DFT results

alpha-quartz GeO2, complex formed by Ge-site Si and a Ge vacancy
functional: r2SCAN
remark: Si_Ge–v_Ge(0) has rearranged away from the named sites; the host may rearrange around Si_Ge–v_Ge(0); Si_Ge–v_Ge can rearrange into a lower defect; v_Ge can rearrange into a lower defect
E_bind for (Si_{Ge}-V_{Ge}) (q = 0) from Si_{Ge} (q = 0) + V_{Ge} (q = 0) (isolated defects minus complex): 0.35 eV

hafnon (HfSiO4), complex formed by a Hf vacancy and an interstitial H atom
functional: PBE0
E_bind for (V_{Hf}-H_{i}) (q = -1) from V_{Hf} (q = -2) + H_{i} (q = +1) (isolated defects minus complex): 2.65 eV

orthorhombic Lu3B5O12 in No. 53, interstitial O, in the growth that favours it most
functional: r2SCAN with HSE06 band edges
formation energy (EF = Eg/2): 3.31 eV

hexagonal Pd2Ge, Rh as a dilute alloying solute
functional: r2SCAN
remark: it replaces Pd
heat of solution ΔH_sol at the solubility limit: 0.00 eV
solute misfit volume: -1.2 Å³ per solute atom

LiBa3N in P63/mmc, (10-10) surface, ending in Li over Ba
functional: r2SCAN+rVV10
WF: 2.77 eV

M-type HoTaO4, antisite Ta on the Ho sublattice
functional: DD-RSH-CAM
remark: 4f levels left out
(2+/+) level relative to the valence band maximum: 4.44 eV
(2+/+) level's depth below the conduction band minimum: 2.53 eV
(+/0) level relative to the valence band maximum: 5.72 eV
(+/0) level's depth below the conduction band minimum: 1.26 eV
(0/-) level relative to the valence band maximum: 5.90 eV
(0/-) level's depth below the conduction band minimum: 1.08 eV

cubic Ni2MnIn(110) surface in No. 225, Ni2MnIn-terminated, with Ni2MnIn beneath
functional: r2SCAN
WF: 4.52 eV

marcasite FeS2(101) surface in No. 58, S-terminated, with Fe beneath, from the bulk band edges
functional: r2SCAN
ionization potential: 5.15 eV

alpha-Al2O3 in No. 167, complex formed by O-site C and an interstitial Cu atom
functional: PBE0
remark: C_O–Cu_i(+4) may not be converged; the host may rearrange around C_O–Cu_i(+3); a level of C_O–Cu_i may be missing
(4+/3+) level relative to the valence band maximum: 2.54 eV

trigonal Ba5Ta4O15 in No. 164, O vacancy, site 6i at 0.16 0.84 0.39
functional: r2SCAN with HSE06 band edges
remark: further charges may be stable
luminescence band width at 300 K for capture of a hole by the defect with charge +1: 0.71 eV

trigonal ZnS in No. 156, S-site N, site 1b at 1/3 2/3 0.84, in the growth that favours it most
functional: r2SCAN with HSE06 band edges
remark: further charges may be stable
formation energy (EF = Eg/2): 1.48 eV

orthorhombic PbZrO3 in No. 55, Pb-site Tl, site 4h at 0.19 0.12 0.5
functional: DD-RSH-CAM
(+/-) level relative to the valence band maximum: 1.44 eV
(+/-) level's depth below the conduction band minimum: 2.94 eV